Simulation summary

At the transition-state theory on rev-vdW-DF2//r2SCAN+rVV10 level, the reaction Si-H* + HfCl4 → Si-Cl* + HfHCl3 (ligand's swap with surface hydrogen) on Si(100)-(2×1):H, one H per surface dimer atom (A = 1.18 nm² per surface cell) (remark: not checked against measurements; the products lie above the transition state) shows a log10 k (s⁻¹) for barrier crossing from the adsorbed state, 300 °C of 2.5 and a log10 k (s⁻¹) for barrier crossing from the adsorbed state, 400 °C of 4.0.
At the transition-state theory on r2SCAN+rVV10 level, the etch step (*O)3SiCl + HF(g) + H2O(g) → (*O)3SiF + HCl(g) + H2O(g) (HF replacing Cl, with H2O as the proton's relay) on (101)-oriented SiO2 in the alpha-cristobalite phase with 4.9 surface Cl atoms per nm² (simulation cell of 1.63 nm²) (remark: this method missed its lab check on barriers; a higher saddle may lie on the way) shows a log₁₀ of the surface reaction rate constant k (s⁻¹) from the adsorbed state at 25 °C of -2.7, a log₁₀ of the surface reaction rate constant k (s⁻¹) from the adsorbed state at 250 °C of 2.7 and a log₁₀ of the surface reaction rate constant k (s⁻¹) from the adsorbed state at 600 °C of 5.6.